## Si (Fd-3m), under a constant hydrostatic pressure of 4 GPa, in tension along [100], other stresses relaxed, stress and strain counted from the hydrostatic state
DFT (r2SCAN) results
tensile stress (true) at 30% extension: 29.9 GPa